[r2SCAN+rVV10//rev-vdW-DF2] C2H4 adsorbed on Ru(0001) (remark: the same calculation in rev-vdW-DF2 missed its lab check on binding energies): ΔG of adsorption at 200 °C and a pressure of 10 Pa, harmonic adsorbate model = -0.53 eV, ΔG of adsorption at 300 °C and a pressure of 10 Pa, harmonic adsorbate model = -0.27 eV, ΔG of adsorption at 400 °C and a pressure of 10 Pa, harmonic adsorbate model = -0.02 eV
[CCSD(T)//ωB97X-D3(BJ)] the gas-phase dissociative ionization e⁻ + AlH2(AsH3) → AlH(AsH3)⁺ + H + 2 e⁻ (remark: not checked against measurements): thermochemical threshold Eth(0 K) = 9.37 eV